Computed values

crystal & space group & case & method & remark & result & expt. \\
\hline
TaRuCoAl & Pmmm & on the lattice of TaRuCoCu & HSE06 & doubtful: a missing or small moment may come from starting with too little spin, or none & DOS within ~0.2 eV of E$_F$ 0.360 states/eV per atom; maximum spin magnetic moment on a single atom 0.118 μB & - \\
S & Pm-3m, No. 221 & - & GGA-PBEsol & - & density ρ 3.246 g/cm³; average nearest-neighbor distance 2.541 Å; cell length a 2.541 Å; average nearest-neighbor distance at the 6-coordinate S site 2.541 Å & S (orthorhombic, Fddd): density = 2.1 g/cm³ \\